* vacancy-compensated, anion-doped Pca2₁ HfO$_2$ with N on 3.12% of anion sites and 1.56% of O sites empty, (001) film at 0% biaxial strain, Hf32O61N2 cell: PBEsol (remark: not checked against measurements) average clamped static dielectric constant 22.1, κ along the surface normal of the film (static, fixed strain) 22.5, one third of the trace of the optical dielectric tensor 5.22, ε$_{aa}$(0) at fixed strain, a being the long axis 20.0, clamped static relative permittivity along b 23.7, polar-axis (c) static dielectric constant, strain-clamped 22.5
* Rh (rhodium) (Fm$\bar{3}$m), randomly distributed substitutional W on Rh sites, 2.9 per 100 lattice sites: PBEsol r.m.s. atomic displacement √⟨u²⟩ relative to the lattice sites 0.02 Å, largest eigenvalue of the strain tensor relative to the volume-matched perfect crystal, in any cell, accurate to within 2 points 0.1 %
* reaction InF$_3$(g) + SiH$_2$Cl$_2$(g) → In(SiHCl$_2$)F$_2$(g) + HF(g): r2SCAN-D4//ωB97X-D3(BJ) (remark: not checked against measurements) ΔH$_{rxn}$ at 298 K -2.5 kJ/mol
* cubic indium phosphide (F$\bar{4}$3m), Nb on the In site (Nb$_\text{In}$), charge +2: r2SCAN (remark: such values missed their lab check, which had only other elements; one k-point can split like atoms by about 0.3 eV) P 2p core-electron binding energy shift ΔCEBE referenced to defect-free bulk (initial-state model, mean of 4 atoms at a distance of 2.4 Å from the defect centre) 0.65 eV, In 3d core-electron binding energy shift ΔCEBE referenced to defect-free bulk (initial-state model, mean of 12 atoms at a distance of 4.2 Å from the defect centre) 0.61 eV
* gas-phase dissociation LaCl2(OEt) → LaCl(OEt) + Cl: ωB97M-V//ωB97X-D3(BJ) (remark: not checked against measurements) bond dissociation energy D_0 5.39 eV
* wurtzite zinc oxide, Cu on the Zn site complexed with an O vacancy (Cu$_\text{Zn}$–V$_\text{O}$), net spin 0 μB at charge +1 and 1 μB at charge 0: HISS (remark: a lower electronic state was found; one charge is never the lowest (negative U); one vibration describes it poorly; from an extrapolated curve; such values missed their lab check) HR factor, q = 0, starting at the q = +1 geometry 150
* amorphous In-Zn oxide (In:Zn = 1:5), Zn atom (bonded to 5 O; to 4 O without the defect; 2.91 Å from the defect) at an O vacancy (charge +2; the missing O was bonded to 4 Zn; nearest metals Zn at 1.7 Å, Zn at 2.4 Å, Zn at 2.7 Å, Zn at 2.9 Å and In at 3.1 Å): r2SCAN (remark: such values missed their lab check; a learned potential made the glass; includes a lasting rearrangement of the glass) C_Q (e²qQ/h) of ⁶⁷Zn 14.3 MHz, η (EFG) 0.50
* aqueous conversion of [TiO(C9H7NO)(H2O)4]²⁺ (distorted octahedral, singlet, ligand bound by 1 phenolic O, protonated at ring N) to [TiO(C9H7NO)(H2O)3]²⁺ (trigonal bipyramidal, singlet, ligand bound by 1 phenolic O, protonated at ring N), balanced by liquid water; ligand, in any protonation state: 8-hydroxyquinolinate: PBE0-D3(BJ)/SMD//B3LYP-D4 with no outer waters (remark: not checked against measurements) standard Gibbs free energy change at 25 °C 2.0 kJ/mol
* cubic yttrium oxide, Mn interstitial migration, path: the lowest for long-range travel, charge +3: HSE06 (remark: depends on the cell's size; a rival form or path lies close; the supercell may bias an open shell's anisotropy; not checked against measurements) strain derivative of the migration barrier for biaxial strain in the (001) plane (tensile positive), minimum over orientations -125 meV/%, strain derivative of the migration barrier for biaxial strain in the (001) plane (tensile positive), maximum over orientations 168 meV/%, minimum strain derivative of the migration barrier over orientations, uniaxial stress along [110] (tensile strain positive) -133 meV/%, upper limit over orientations of the slope of hopping barrier versus tensile strain, uniaxial loading along [110] 149 meV/%
* (101)-oriented alpha-cristobalite SiO$_2$ with 4.9 Q3 Si-OH surface sites per nm², band of the O-H stretch of hydrogen-bonded OH bonded to Hf and Si (one mode per cell) at the reacting site before the step O-HfCl3* + H → O-HfCl2* + HCl (earlier: HfCl4 binds at O-H and loses Cl as HCl), 1.6 nm² cell: rev-vdW-DF2 (remark: such values missed their lab check in r2SCAN+rVV10) harmonic vibrational wavenumber ν̃ 3392 cm^-1
* amorphous InGaO_x (In/Ga = 2/1), O atom (bonded to 2 In and 2 Ga; 2.57 Å from the defect) at an O vacancy holding one H (charge -1; as H on metal; the missing O was bonded to 2 In and 1 Ga; nearest metals Ga at 1.5 Å, In at 2.0 Å, In at 2.6 Å, In at 3.2 Å and Ga at 3.2 Å): HSE06 on r2SCAN geometries (remark: such values missed their lab check; a learned potential made the glass; it may ionize in a larger cell; metals trap two of the electrons, and in HSE06 such forms are almost never as stable as charge +1) nuclear quadrupole coupling constant C_Q of ¹⁷O 2.17 MHz
* amorphous GaZnO_x (Ga/Zn = 1/5), Zn atom (bonded to 4 O; 3.18 Å from the defect) at an O vacancy holding one H (charge -1; as H on metal; the missing O was bonded to 2 Ga and 1 Zn; nearest metals Ga at 1.4 Å, Ga at 1.6 Å, Zn at 1.7 Å, Zn at 3.2 Å and Zn at 3.3 Å): LAK on r2SCAN geometries (remark: such values missed their lab check; a learned potential made the glass; it may ionize in a larger cell; metals trap two of the electrons, and in HSE06 such forms are almost never as stable as charge +1) C_Q (e²qQ/h) of ⁶⁷Zn 15.5 MHz
* initially clean α-MoO$_3$(010) slab in which 3.1 oxygen atoms per nm² have each been exchanged for 2 Cl, reaction O(surface) + Cl2(g) → 2 Cl(surface) + 1/2 O2(g), 1.29 nm² cell: r2SCAN+rVV10 (remark: not checked against measurements; a rebuilt layer, which a real surface needn't reach; the slab may be too thin) mean ΔE$_{rxn}$ from zero up to this coverage 0.54 eV
* (111) face of silicon with I at a coverage of 2.6 nm⁻² substituting for H in an original termination of one H per outermost atom, recoil ejection of SiI from the surface, kick along the outward normal to the group SiI as a whole, which has 3 Si-Si bonds to the surface and whose Si lies 2.48 Å below the highest atom, 1.15 nm² cell at 0 K: RPBE on r2SCAN geometries (remark: the same calculation in r2SCAN missed its lab check on differences between elements' cohesive energies) unrelaxed binding energy of SiI (cost of removal as a neutral unit, all atoms fixed) 5.31 eV
* reaction of adsorbed Zn(C$_2$H$_5$)$_2$ with adsorbed WO$_2$Cl$_2$ to form adsorbed Zn(C$_2$H$_5$)$_2$Cl and WO$_2$Cl on W(110): optB88-vdW//rev-vdW-DF2 (remark: this method puts whole depositions too far uphill; a pose with a barely broken bond is lower; a bond is so stretched that an adsorbate may be little more than its pieces) reaction energy with each species adsorbed separately 0.95 eV
* amorphous InZnO_x (In/Zn = 1/3), O atom (of a hydroxyl; neighbours Zn at 2.04 Å (which has 4 O), Zn at 2.05 Å (4 O), In at 2.21 Å (6 O); H at 1.005 Å; 1.01 Å from the defect) at interstitial H (charge +1; as a hydroxyl; nearest metals Zn at 2.3 Å, Zn at 2.4 Å, In at 2.7 Å, Zn at 2.9 Å and Zn at 3.2 Å), 1 eV broadening, energy scale calibrated to ZnO's measured peak: LAK with a full core hole on r2SCAN geometries (remark: such values missed their lab check; a learned potential made the glass; includes a lasting rearrangement of the glass) oxygen K-edge XAS onset (0.25 Mb cross-section threshold) 533.44 eV, centre of gravity of the oxygen K-edge X-ray absorption spectrum over 528–548 eV 539.69 eV, energy of the 1st of 3 peaks in the oxygen K-edge X-ray absorption spectrum 537.6 eV, O K-edge XAS peak position (peak 2 of 3) 540.1 eV, energy of the 3rd of 3 peaks in the O K-edge XAS spectrum 547.3 eV
* Pt (platinum) (Fm$\bar{3}$m), Re_Pt at the (111) CTB: r2SCAN Bader charge of Re at the site nearest the fault plane 1.00 e, distance between rhenium and its closest atom, for Re on the site nearest the fault plane 2.734 Å, QTAIM charge of Re at a site remote from the fault 1.00 e, shortest bond length of Re in the bulk-like region away from the fault 2.729 Å, V$_{rel}$ (far from the fault) -1.1 Å^3
* isolated Co adatom on Ni(111) under 1.5% biaxial tensile strain: transition-state theory on RPBE (remark: not checked against measurements) hop frequency per pathway in the easiest direction at 25 °C 4.7e+10 s⁻¹, hop frequency per pathway in the easiest direction at 100 °C 1e+11 s⁻¹
* β-gallium oxide, In on the Ga site complexed with Si on the Ga site (In$_\text{Ga}$–Si$_\text{Ga}$), charge +1, at a 6-fold site of Ga and a 4-fold site of Ga, C1 symmetry: HSE06 at r2SCAN's lattice mean separation of the defect's silicon atom from 4 neighbouring oxygen atoms 1.645 Å
* clean AlN(10$\bar{1}$0), Ga atom (in C4H10Ga; bonded to 2 C, and to 2 N and Al of the surface) of reacted GaEt3 (split into C4H10Ga (on Al and N) and C2H5 (on Al)), coverage 1.08 per nm²: HSE06 ΔSCF on r2SCAN+rVV10 geometries (remark: its lab check passed, but had no case like this; its calibration, in a metal, may not carry over; other products may be lower) BE(Ga 2p3/2) relative to E$_{vac}$ of the surface prior to adsorption (single-line experimental calibration) 1122.08 eV
* hydroxylated HfO$_2$($\bar{1}$11) (monoclinic) with 2.3 terminal OH, 2.3 bridging OH and 2.3 H$_2$O per square nanometre, reaction O-H* + SiH3(NiPr2) → O-SiH3* + HNiPr2 (first ligand exchange), 1.31 nm² cell: HSE06-D3(BJ)//r2SCAN+rVV10 (remark: not checked against measurements; the by-product is still bonded) pre-desorption reaction energy, from separated reactants to adsorbed products -1.49 eV, desorption energy of the gaseous product 1.05 eV
* alpha-germanium, substitutional Ga impurity complexed with a substitutional Si impurity (Ga$_\text{Ge}$–Si$_\text{Ge}$), at the measured lattice, charge -1, C3v symmetry, local vibrational mode: the 2nd highest of 2, 2-fold degenerate: PBEsol harmonic vibrational frequency (64-site supercell, single k-point) 377 cm^-1
* lone Au adatom on stepped Zr(0001) at the B step (triangular microfacet): transition-state theory on RPBE with PBEsol's prefactor (remark: the same calculation in r2SCAN+rVV10 missed its lab check on barriers; the program warned about an electronic state; the slab's magnetism may be an artefact; the prefactor is assumed, and may be tenfold off) step-edge exchange rate per path for adatom descent at 25 °C 11000 s⁻¹, step-edge exchange rate per path for adatom descent at 100 °C 450000 s⁻¹, step-edge exchange rate per path for adatom descent at 250 °C 3.2e+07 s⁻¹, step-edge exchange rate per path for adatom descent at 400 °C 3.4e+08 s⁻¹
* 2H-MoSe2 (P63/mmc), Ir on Mo's site: r2SCAN+rVV10 iridium Bader net charge at a total defect charge of +1 0.04 e, iridium Bader net charge at a total defect charge of 0 0.06 e, iridium Bader net charge at a total defect charge of -1 -0.01 e